Calculated properties

crystal  symmetry  functional  result
RbCaCeCl₆  P3̄1c  r2SCAN+U  magnetization 0.037 T
Na₂In₂IrO₆  C2/m  r2SCAN  magnetization 0.081 T
Y₂Co₃Ru  R3̄m  r2SCAN  magnetization 0.53 T; spin polarisation at the Fermi level -34 %
Ba₅La₃Ga₄O₁₆  P1  r2SCAN  magnetization 0.026 T; spin polarisation at the Fermi level -83 %
FeCo₄Zn₂  Cmmm  r2SCAN  magnetization 1.36 T; spin polarisation at the Fermi level -52 %
Na₂Ti₃Cl₈  C2/m  r2SCAN+U  magnetization 0.073 T
AuSc₆O₁₂  R3̄  r2SCAN  magnetization 0.054 T; spin polarisation at the Fermi level -99 %
Ca₂ZnOsO₆  P2₁/c  r2SCAN  magnetization 0.20 T; spin polarisation at the Fermi level 100 %
Ca3Ni8Sn  R3m  r2SCAN  magnetization 0.080 T; spin polarisation at the Fermi level -17 %
KCuScCl₆  C2  r2SCAN+rVV10  magnetization 0.049 T
EuGaAl₃  I4mm  r2SCAN  magnetization 0.80 T; spin polarisation at the Fermi level 21 %
Pa6PS5  C2/m  r2SCAN  magnetization 0.093 T; spin polarisation at the Fermi level 30 %